Formula & Case & Method & Remark & W 4f7/2 binding energy (referenced to the Fermi level, calibrated to one measured line) [eV] & Tungsten 4f7/2 core-electron binding energy shift (ΔCEBE) from the same level in the substrate [eV] & Initial-state contribution to the W 4f7/2 core-level shift relative to the substrate peak [eV] & W 4f7/2 final-state shift vs. the substrate line [eV] \\
\hline
bare W(110) & surface W atom (bonded to 10 W, and to 2 O of the adsorbate; 0.1 Å above the adsorbate-free surface's top heavy atom) beside reacted O2 (split into 2 × O (on W)), coverage 0.88 per nm² & r²SCAN ΔSCF on r²SCAN+rVV10 geometries & its lab check passed, but had no case like this; other products may be lower & 31.64 & 0.25 & 0.38 & -0.13 \\